At the optB88-vdW//rev-vdW-DF2 level, N$_2$* on C$_2$H$_5$-precovered Ru(0001), 4.9 C$_2$H$_5$ nm⁻² (cell cross-section 1.02 nm^2) (remark: the same calculation in rev-vdW-DF2 missed its lab check on clean surfaces; the layer has a lower arrangement that the search missed; the search may have missed a lower arrangement of the layer) shows an energy of adsorption (negative = exothermic) of -0.80 eV and a ΔΔE_ads vs. clean surface (positive = weaker binding) of -0.07 eV. At the RPBE//rev-vdW-DF2 level, CH$_3$OH on O-precovered Ir(111) (9.7 O/nm²) (cell cross-section 1.03 nm^2) (remark: the same calculation in rev-vdW-DF2 missed its lab check on clean surfaces; the layer rearranges into a higher form than its reference, and a lower one may exist; the search may have missed a lower arrangement of the layer) shows an energy of adsorption (negative = exothermic) of 0.18 eV and a ΔΔE_ads vs. clean surface (positive = weaker binding) of 0.22 eV. According to RPBE//rev-vdW-DF2, CH$_3$ on O-precovered Rh(111) (11.9 O/nm²) (cell cross-section 1.01 nm^2) (remark: the same calculation in rev-vdW-DF2 missed its lab check on clean surfaces) has an energy of adsorption (negative = exothermic) of -1.26 eV and a ΔΔE_ads vs. clean surface (positive = weaker binding) of 0.15 eV. At the r2SCAN+rVV10//rev-vdW-DF2 level, N$_2$H$_4$ adsorbed on a (321) molybdenum surface already carrying 1.8 acetylacetonate groups per square nanometer (1.67 nm² cell, acac: acetylacetonate) (remark: the same calculation in rev-vdW-DF2 missed its lab check on clean surfaces; the layer has a lower arrangement that the search missed) shows an energy of adsorption (negative = exothermic) of -1.91 eV.